ωB97M-V//r2SCAN+rVV10 predicts that CO on β-Si3N4(0001) with surface coverages of 6.0 NH2/nm² and 6.0 NH/nm² (undissociated, 0.67 molecules/nm²) (remark: not checked against measurements; at best metastable, as a reacted form is lower in r2SCAN+rVV10) has a ΔE_ads (negative means binding) of -0.16 eV. HSE06-D3//r2SCAN+rVV10 gives SiH4 on the clean rutile TiO2(110) surface (undissociated, 0.87 molecules/nm²) (remark: not checked against measurements; depends on the slab's thickness; at best metastable, as a reacted form is lower in r2SCAN+rVV10) a ΔE_ads (negative means binding) of -0.57 eV. ωB97M-V//r2SCAN+rVV10 predicts that Si2Cl6 on the fully Si–H terminated 4H-SiC(0001) surface (undissociated, 1.02 molecules/nm²) (remark: not checked against measurements) has a ΔE_ads (negative means binding) of -0.49 eV. ωB97M-V//r2SCAN+rVV10 predicts that SiBr4 adsorbed at the bare (0001) face of α-Al2O3 (undissociated, 0.73 molecules/nm²) (remark: not checked against measurements; at best metastable, as a reacted form is lower in r2SCAN+rVV10) has a ΔE_ads (negative means binding) of -0.86 eV. optB88-vdW//rev-vdW-DF2 predicts that SiI3N(CH3)2 adsorbed on the Si-terminated Mo3Si(110) surface (remark: the same calculation in rev-vdW-DF2 missed its lab check; an adsorbate has partly split) has a binding energy to the surface (negative if bound) of -1.57 eV and a formation energy with gas-phase CH4, NH3, SiH4, HI and H2 molecules as reference of -2.33 eV. r2SCAN+rVV10 predicts that SiH2Cl2 adsorbed on the bare (100) facet of Cu (undissociated, 0.99 molecules/nm²) (remark: this method missed its lab check; at best metastable, as a reacted form is lower in r2SCAN+rVV10) has a ΔE_ads (negative means binding) of -1.02 eV. r2SCAN+rVV10//rev-vdW-DF2 gives N2 adsorbed on the Si-terminated TaSi2(10-12) surface (remark: the same calculation in rev-vdW-DF2 missed its lab check) a binding energy to the surface (negative if bound) of -0.41 eV and a formation energy relative to NH3(g) and H2(g) of 1.58 eV. RPBE//rev-vdW-DF2 gives C2H6 on Si-terminated TiSi(210) (b < c < a setting) (remark: the same calculation in rev-vdW-DF2 missed its lab check) a binding energy to the surface (negative if bound) of 0.12 eV and a formation energy relative to CH4(g) and H2(g) of 0.95 eV. RPBE//rev-vdW-DF2 predicts that surface-bound NHNH on (001)-oriented, Mo/N-terminated beta-phase Mo2N (remark: the same calculation in rev-vdW-DF2 missed its lab check) has a binding energy to the surface (negative if bound) of -2.55 eV and a formation energy relative to NH3(g) and H2(g) of 0.70 eV. ωB97M-V//r2SCAN+rVV10 predicts that Cl2 adsorbed on Si(100)-(2×1), with one H on each dimer atom (coverage 0.85 per nm², intact) (remark: not checked against measurements; at best metastable, as a reacted form is lower in r2SCAN+rVV10) has a ΔE_ads (negative means binding) of -0.18 eV. r2SCAN+rVV10//rev-vdW-DF2 predicts that Al(CH2CHCH2)(CH3)2 adsorbed on Al/Co-terminated CoAl(110) (remark: the same calculation in rev-vdW-DF2 missed its lab check; a bond is so stretched that an adsorbate may be little more than its pieces; some starts fell apart, so it may be short-lived; the slab's lower magnetic state isn't used) has a binding energy to the surface (negative if bound) of -2.95 eV and a formation energy E_f with respect to solid aluminum and gaseous CH4 and H2 of 2.09 eV. rev-vdW-DF2 predicts that benzaldehyde adsorbed on TiN(111), with a full layer of NH in the places of the next N (undissociated, 1.08 molecules/nm²) (remark: not checked against measurements; an idealized termination) has a ΔE_ads (negative means binding) of -0.62 eV.